Formula & Symmetry & Case & Functional & Remark & Result & experimental value \\
\hline
orthorhombic MnAlF5 & Immm & under biaxial strain of +2.4% in the (100) plane & LDA & - & largest single-site spin moment (m_max) 4.570 μB & unstrained MnAlF5 (phase not stated): ordered moment = 4.05 μB (for Mn, 1.2 K) \\
RbMoSO6 & P312 & - & PBEsol+U & - & largest single-site spin moment (m_max) 0.863 μB & - \\
monoclinic vanadium(II) chloride & C2/m & applied [010]–[001] shear of +4.5% & MVS & - & largest single-site spin moment (m_max) 2.663 μB & - \\
Cd2MnI5Cl & Cm & -1.5% uniaxial strain along [100] & LDA+U & - & largest single-site spin moment (m_max) 4.546 μB & - \\
trigonal Cd2MnI6 & P-31m & - & optB86b-vdW & - & largest single-site spin moment (m_max) 4.339 μB & - \\
trigonal SrRuTeO6 & P312 & -0.8% [0001] uniaxial strain & r2SCAN & - & largest single-site spin moment (m_max) 1.300 μB; strain energy 0.253 meV atom⁻¹; σ_uniaxial (tensile > 0) -0.715 GPa & - \\
trigonal CrCdInF6 & P312 & lattice fixed to that of MoCdInF6 & HSE06 & - & largest single-site spin moment (m_max) 2.606 μB & - \\
KCoO2 & P4/nmm & +2% biaxial strain in the (001) plane, other dimensions held & r2SCAN & not the ground state & largest single-site spin moment (m_max) 2.798 μB; strain energy 7.683 meV atom⁻¹; average in-plane stress (σ_xx + σ_yy)/2 (tensile > 0) 4.097 GPa & - \\